Calculated properties

Formula, Case, Functional, Remark, Result
gaseous Ba(OH), name: hydroxobarium, binary-encounter-Bethe (BEB) theory on Hartree-Fock orbitals with an ωB97M-V threshold, "this method missed its lab check; too low, as an outer core shell is left out", peak total electron-impact ionization cross section 8.62 Å²
gaseous WOBr2, name: dibromooxotungsten, binary-encounter-Bethe (BEB) theory on G0W0 levels//ωB97X-D3(BJ), not checked against measurements; a ground state's spin is unsure, peak total electron-impact ionization cross section 14.6 Å²; electron energy at the peak of the ionization cross section 68 eV
gaseous ZnEtF, name: ethylfluorozinc, binary-encounter-Bethe (BEB) theory on Hartree-Fock orbitals with an ωB97M-V threshold, this method missed its lab check, peak total electron-impact ionization cross section 8.86 Å²
gaseous SiF3(NiPr2), name: (diisopropylamino)trifluorosilane, binary-encounter-Bethe (BEB) theory on G0W0 levels//ωB97X-D3(BJ), this method missed its lab check, peak total electron-impact ionization cross section 24.2 Å²
gaseous Pd(PF3)3, name: tris(trifluorophosphine)palladium, binary-encounter-Bethe (BEB) theory on G0W0 levels//ωB97X-D3(BJ), not checked against measurements, peak total electron-impact ionization cross section 23.7 Å²; electron energy at the peak of the ionization cross section 104 eV
gaseous InFI2, name: fluorodiiodoindium, binary-encounter-Bethe (BEB) theory on Hartree-Fock orbitals with an ωB97M-V threshold, this method missed its lab check, peak total electron-impact ionization cross section 13.8 Å²
gaseous ZnMe2(py), name: dimethyl(pyridine)zinc, binary-encounter-Bethe (BEB) theory on Hartree-Fock orbitals with an ωB97M-V threshold, this method missed its lab check, peak total electron-impact ionization cross section 20.7 Å²
gaseous SiH(NsBu2), name: (di-sec-butylamido)hydridosilicon, binary-encounter-Bethe (BEB) theory on Hartree-Fock orbitals with an ωB97M-V threshold, this method missed its lab check, peak total electron-impact ionization cross section 26.5 Å²
gaseous InMe2(NH3), name: amminedimethylindium, binary-encounter-Bethe (BEB) theory on Hartree-Fock orbitals with an ωB97M-V threshold, this method missed its lab check, peak total electron-impact ionization cross section 14.1 Å²
gaseous BMe3(NH3), name: amminetrimethylboron, binary-encounter-Bethe (BEB) theory on Hartree-Fock orbitals with an ωB97M-V threshold, this method missed its lab check, peak total electron-impact ionization cross section 14.8 Å²
gaseous SbH2(SH), name: dihydrido(sulfanyl)antimony, binary-encounter-Bethe (BEB) theory on G0W0 levels//ωB97X-D3(BJ), this method missed its lab check, peak total electron-impact ionization cross section 10.3 Å²
gaseous BH3(NHMe2), name: (dimethylamine)trihydridoboron, binary-encounter-Bethe (BEB) theory on Hartree-Fock orbitals with an ωB97M-V threshold, this method missed its lab check, peak total electron-impact ionization cross section 11.2 Å²
gaseous InF2(OH), name: difluoro(hydroxo)indium, binary-encounter-Bethe (BEB) theory on Hartree-Fock orbitals with an ωB97M-V threshold, this method missed its lab check, peak total electron-impact ionization cross section 7.11 Å²
gaseous InH2(hmds), name: (bis(trimethylsilyl)amido)dihydridoindium, binary-encounter-Bethe (BEB) theory on G0W0 levels//ωB97X-D3(BJ), this method missed its lab check, peak total electron-impact ionization cross section 33.7 Å²
gaseous AlMe(iBu), name: isobutyl(methyl)aluminium, binary-encounter-Bethe (BEB) theory on G0W0 levels//ωB97X-D3(BJ), this method missed its lab check, peak total electron-impact ionization cross section 19.2 Å²
gaseous As(NH2), name: amidoarsenic, binary-encounter-Bethe (BEB) theory on Hartree-Fock orbitals with an ωB97M-V threshold, this method missed its lab check; a ground state's spin is unsure, peak total electron-impact ionization cross section 6.69 Å²